DFT (r2SCAN) predicts that V on Si's site at the Frank partial of vacancy type in Si (Fd-3m) (Burgers vector 1/3⟨111⟩, line along ⟨110⟩, fault plane (111), core structure: 5/7 ring, with every atom fourfold, one defect per 15.4 Å of line) (remark: this method missed its lab check) has a defect–dislocation binding energy at E_F = E_V + 0.15 eV, positive for attraction of 2.11 eV and a defect–dislocation binding energy at E_F = E_V + 0.54 eV, positive for attraction of 1.72 eV.